DFT results

N2 Te1 Zr2 [Immm, no. 71], biaxial ε$_{∥}$ = +2%, (001) plane by hybrid DFT (HSE06) → longest center-to-vertex distance in the Te coordination polyhedron 2.999 angstrom, out-of-plane strain ε$_{⊥}$ for the (001) orientation -1.553 %
Pb3 S2 Se2 Sn1 [Pmm2, no. 25], uniaxially strained by +0.5% along [100] by DFT (PBEsol) → average volume per atom 27 A^3/atom
NpS [Fm-3m] by PET-OMat-S (machine-learned potential) → G$_{H}$ 44.00 GPa, Hill-averaged Young's modulus 112.4 GPa, C$_{11}$ 230.3 GPa, C$_{12}$ 11.25 GPa, C$_{44}$ 21.29 GPa, Poisson's ratio (Voigt–Reuss–Hill average) 0.278
As2 B3 In3 N4 [Amm2, no. 38] by r²SCAN+rVV10 → average volume per atom 16 A^3/atom
Al3NP2 [P3m1] by PET-OMat-S (machine-learned potential) → G$_{H}$ 45.05 GPa, Hill-averaged Young's modulus 116.8 GPa, C$_{11}$ 147.0 GPa, C$_{12}$ 59.92 GPa, C$_{13}$ 60.32 GPa, C$_{33}$ 212.8 GPa
BaAgCuAs$_{2}$ (barium silver copper arsenide) [P4/nmm, no. 129] by DFT (r2SCAN) → average volume per atom 21 A^3/atom
CaMnAsH [P4/nmm], at 5 GPa by DFT (LDA) → calculated bandgap energy 0.0 eV
TaNbC$_{2}$ (tantalum niobium carbide) [P-6m2, no. 187], at a pressure of 20 GPa by hybrid DFT (HSE06) → density of states within about 0.2 eV of the Fermi energy 0.265 states/eV per atom, mean Fermi velocity ⟨v$_{F}$⟩ 7.207 10⁵ m/s
MnMo7 [P4/mmm], +0.8% biaxial strain in the (100) plane by DFT (LDA) → density of states within about 0.2 eV of the Fermi energy 0.908 states/eV per atom, DOS spin polarization near E$_{F}$ 12.66 %, max. atomic spin moment m$_{s}$ 0.534 μ_B
K3 Mn1 O7 Si2 [P-1, no. 2] by PBE+U → max. atomic spin moment m$_{s}$ 3.860 μ_B
Hf-Co-Al compound Hf$_{2}$CoAl$_{4}$ [Cm, no. 8] by hybrid DFT (HSE06) → enthalpy of formation -0.2 eV per atom
Cs$_{2}$Rb$_{2}$HgSb$_{2}$ (cesium rubidium mercury antimonide) [R-3m, no. 166], biaxial ε$_{∥}$ = -1%, (0001) plane by DFT (PBEsol) → average electron effective mass 0.27 m₀
Cr1 H1 O3 Sr2 [Immm, no. 71] by rMS-RPBEl (remark: not the ground state) → magnetic moment 0.4 μ_B/atom
Ta-Mo-Co-Al compound TaMoCo$_{4}$Al$_{2}$ [P4/mmm, no. 123], biaxial ε$_{∥}$ = -1.5%, (001) plane by EAM (force field) → average volume per atom 14 A^3/atom
BaFePtO6 [P-31c], on the lattice of BaRuPtO6 by hybrid DFT (HSE06) → magnetic moment 0.2 μ_B/atom
Hg2Cd3S4Se [I-4m2] by hybrid DFT (HSE06) → calculated bandgap energy 1.3 eV
Nb-Co-Al-Ga compound Nb$_{2}$Co$_{4}$AlGa [P4/mmm, no. 123], P4/mmm ordered phase, 67% dissimilar pairs by DFT (r2SCAN) → calculated bandgap energy 0.0 eV
SrCaTe$_{4}$ (strontium calcium telluride) [P4/nbm, no. 125] by DFT (PBEsol) → average volume per atom 32 A^3/atom
Fr$_{2}$KGaCl$_{6}$ (francium potassium gallium chloride) [Fm-3m, no. 225] by DFT (PBEsol) → min. optical phonon freq. at Γ (imag. as negative) 28.51 cm^-1, relative permittivity ε$_{r}$ (electronic contribution, averaged over directions) 2.967, 589 nm reflectivity 9.169 %, 589 nm refractive index 1.869, absorption index k at 589 nm 0.000, 193 nm refractive index 2.744
CsCdCoH$_{6}$ (cesium cadmium cobalt hydride) [P312, no. 149] by hybrid DFT (HSE06) (remark: doubtful) → average electron effective mass 1.00 m₀
ZnAl2S2TeSe [P1] by DFT (r2SCAN) → average electron effective mass 0.28 m₀
Y$_{2}$MnPt$_{3}$Si$_{4}$ (yttrium manganese platinum silicide) [P-4m2, no. 115] by DFT (r2SCAN) → unit-cell parameter a 4.105 angstrom, unit cell dimension c 9.884 angstrom, crystallographic density D$_{x}$ 9.274 g/cm3, avg. NN distance r$_{NN}$ 2.553 angstrom
Ga2 S2 Te1 [I4$_{1}$md, no. 109], uniaxially strained by +1% along [100], zero transverse strain by LAK (remark: doubtful) → average electron effective mass 0.45 m₀
AgCd$_{2}$AlSe$_{4}$ (silver cadmium aluminum selenide) [Cm, no. 8], uniaxially strained by +1.5% along [100] by DFT (r2SCAN) → strain energy 0.754 meV atom⁻¹, uniaxial tensile stress (negative in compression) 0.652 GPa
As1 P2 Sb1 Sn2 Zn2 [P1, no. 1] by PET-MAD-S 1.6 (machine-learned potential) → min. optical phonon freq. at Γ (imag. as negative) 70.11 cm^-1
B1 N2 Sc1 [P2$_{1}$/m, no. 11] by r²SCAN+D3(BJ) → average volume per atom 10 A^3/atom
CoCu3Sn4 [P-3m1] by hybrid DFT (HSE06) → calculated bandgap energy 0.0 eV
Ta-Ni compound Ta$_{7}$Ni$_{6}$ [R-3m, no. 166] by DFT (r2SCAN) → C$_{33}$ 405.8 GPa, C$_{44}$ 87.21 GPa, Poisson's ratio (Voigt–Reuss–Hill average) 0.297, polycrystalline longitudinal sound velocity 5.087 km s⁻¹, transverse wave speed c$_{T}$ in a polycrystalline solid 2.733 km s⁻¹, θ$_{D}$^el 374.8 K
InGeTe3 [R-3], -1.5% biaxial strain in the (0001) plane by PBEsol0 → calculated bandgap energy 1.8 eV
Sr-Mg-Ga-Sn compound Sr$_{4}$Mg$_{4}$Ga$_{3}$Sn [Pm, no. 6] by LAK (remark: doubtful: it includes the strain energy of another functional's geometry) → enthalpy of formation -0.4 eV per atom
Ta-Fe-Al compound Ta$_{6}$FeAl$_{2}$ [P-62m, no. 189] by DFT (PBEsol) → enthalpy of formation -0.2 eV per atom
neptunium nitride [P6$_{3}$/mmc, no. 194] by DFT (PBEsol) → incompressibility 158 GPa